First-principles data

cuprite cuprous oxide, under uniaxial strain of +1% in the [001] direction by GW (G0W0@PBEsol) → calculated Eg 1.25 eV; vs lab value: unstrained Cu2O (cuprite, Pn-3m): band gap = 2.06 eV
tantalum diarsenide (TaAs₂) (space group I4/mmm) by DFT (PBEsol) → elastic-constant Debye temperature TD 373.5 K
AlB2-type vanadium diboride (space group P6/mmm) by DFT (r2SCAN) → resistivity–mean free path product in the basal plane 7.941 10⁻¹⁶ Ω m², ρλ product along [001] 6.178 10⁻¹⁶ Ω m²
InGaNSb (space group R3m) by DFT (PBEsol) → lattice constant a 3.877 angstrom, length of lattice vector c 19.73 angstrom, mass per unit volume 6.213 g/cm^3, ⟨dNN⟩ 2.181 angstrom
rock-salt barium selenide (space group Fm-3m) by vdW-DF-C09 → calculated lowest direct band-gap energy E_dir 2.432 eV; vs lab value: smallest direct gap = 3.66 eV (NaCl structure, 2 K, at X)
face-centered cubic gold, +2% biaxial strain in (001), no Poisson relaxation by DFT (PBEsol) → density of states N(E) averaged over approximately EF ± 0.2 eV 0.292 states/eV per atom, average Fermi velocity 13.20 10⁵ m/s, unscreened plasma energy averaged over polarisation directions 8.731 eV, in-plane Drude plasma frequency 8.733 eV, Drude plasma energy ħω_p along the c axis 8.727 eV, direction-averaged ρλ 8.602 10⁻¹⁶ Ω m²; vs lab value: unstrained Au (Fm-3m): plasma energy = 8.7 eV, plasma energy = 9 eV, plasma energy = 9.01 eV (unscreened Drude value)
beta′-ZnAu by DFT (PBEsol) → density of states N(E) averaged over approximately EF ± 0.2 eV 0.221 states/eV per atom, unscreened plasma energy averaged over polarisation directions 9.497 eV, direction-averaged ρλ 8.128 10⁻¹⁶ Ω m²
cubic zinc selenide, -0.75% (001) biaxial strain by DFT (PBEsol) → mass per unit volume 5.383 g/cm^3, ⟨dNN⟩ 2.436 angstrom, minimum first-shell distance around Se 2.436 angstrom, distance from selenium to the furthest atom in its first coordination sphere 2.436 angstrom, strain perpendicular to the (001) plane 0.891 %; vs lab value: unstrained ZnSe (zincblende, F-43m): density = 5.261 g/cm³